Simulation summary

* m-ZrO₂, S_O, charge +1, spin 1/2, on the O site with 3 Zr at a mean 2.09 Å, about C1 symmetry, nucleus: Zr with 6 O at 2.06 to 2.27 Å and 1 S at 2.45 Å, 2.45 Å from the atom with the most spin: PBEsol on HSE06 geometries (remark: this charge is never the stable one; the sign means little, as η is near 1) ⁹¹Zr quadrupole coupling constant C_Q 34.7 MHz
* HfZrO4 [Pc], W on Hf's site next to a vacancy of O, polar orthorhombic phase, Hf and Zr in alternate (001) planes, charge 0, spin 1, on the O site with 2 Hf and 2 Zr at a mean 2.19 Å, about C1 symmetry, nucleus: Zr with 6 O at 2.04 to 2.36 Å, 3.3 Å from the atom with the most spin: DFT-HSE06 (remark: not checked against measurements) ⁹¹Zr quadrupole coupling constant C_Q -25.1 MHz, η_Q 0.76